First-principles data

Q: What does HSE06 ΔSCF on r2SCAN geometries give for sulfur at the oxygen position neighboring lithium at the gallium position in β-gallium(III) oxide in C2/m, No. 12 (charge +2, on the Ga site with 6 O at 1.94 to 2.07 Å and the O site with 4 Ga at 1.87 to 2.07 Å, atom: Li with 4 O at 1.78 to 2.12 Å, 1 S at 2.30 Å and 2 Ga at 2.58 Å, part of the defect) (remark: such values missed their lab check, which had only other elements)?
A: The Li 1s core-level shift with respect to Li_Ga in the -2 charge state is 1.46 eV.

Task: estimate the RPBE-D3//r2SCAN+rVV10 result for Si(OEt)4 adsorbed on aminated monoclinic HfO2(001), with 3.8 bridging NH2 and 3.8 bridging OH per nm² (coverage 0.95 per nm², intact) (remark: not checked against measurements; the surface is metastable, as it has a lower form).
Answer: adsorption energy (negative if bound) -1.03 eV

Q: What does HSE give for interstitial titanium in cubic Al4AsSb3 in P-43m, No. 215 (alloy with ordered site occupancies) (remark: a lower state may be missing; spin-orbit coupling matters here, and is left out; less sure for a partly filled d or f shell; this method missed its lab check)?
A: The (+/2+) double donor level above the valence band is 0.43 eV and the (+/2+) double donor level below the conduction band is 0.99 eV.

Task: estimate the r²SCAN result for zinc blende GaN co-doped with 4.17% Sr and 4.17% Hf on the cation sites (zero pressure, one Ga44Sr2Hf2N48 SQS) (remark: not checked against measurements).
Answer: a lattice parameter 4.560 Å